DFT results

chalcopyrite ZnSiP2 (#122), -0.8% equibiaxial strain in (001) by r2SCAN50 -> theoretical band gap Eg 4.21 eV; vs experiment: unstrained ZnSiP2 (chalcopyrite, I-42d): band gap = 2.07 eV (298 K, pseudodirect, possibly indirect)
W5AlN6 (#156) by PBEsol -> K0 296 GPa
NaBeAs (#129) by LDA -> theoretical smallest valence-to-conduction band gap at the same k-point 1.313 eV
SrMgAg5 (#119) by PET-MAD-S 1.6 (machine-learned potential) -> K0 60 GPa